Computed values

Formula  Space group  Functional  Shear modulus [GPa]  Young's modulus [GPa]
Fe2LuGeC  Cmcm, #63  r²SCAN  76  194
Ta12O11  I4/mmm  r²SCAN  158  395
Ca9Sn3O  P4/mmm  r²SCAN  37  84
TlCs2GeTe4  C2, #5  r²SCAN  5  13
VCuO3  R3c, #161  r2SCAN+U+rVV10  41.8  115
RuNb3  Pm-3n, #223  r²SCAN  77  207
antimony selenoiodide  Pnma, #62  r2SCAN+rVV10  11  28
Rh4FeCu3O9  P-6m2, #187  r2SCAN+U+rVV10  48  134
Re2Hf2SrBa3O12  Pn-3m, #224  r²SCAN  104  262
ZrTiMn3Si  P63mc  r²SCAN  95  217
Lu2Ta3ReRu8OsSn5  Pmm2  r²SCAN  105  269
Ni2LiB2  P4/mbm, #127  GGA-PBEsol  100  259
Zr2FeMnY2Ca2O12  Cc, #9  r²SCAN  73  191
SbS2  P21  r2SCAN+rVV10  17  39
NbTiMnN2  P4/nmm, #129  r²SCAN  137  343
Ni7Fe  P-6m2, #187  r²SCAN  88  232
AlPS4  I222  r2SCAN+rVV10  9  22
Mn4LaSb12  Im-3, #204  r²SCAN  30  74
TaMn3C  Pm-3m  r²SCAN  123  308
PtPd2V2  Immm, #71  r²SCAN  91  235
Mo2TiSi  P42/mmc, #131  r²SCAN  122  310
Co2B6O12F3N  P3, #143  r2SCAN+U+rVV10  34  88
MoCa3O5  Cmcm, #63  r2SCAN+U  59  152
RuAgCa3O6  R-3c, #167  r²SCAN  54  139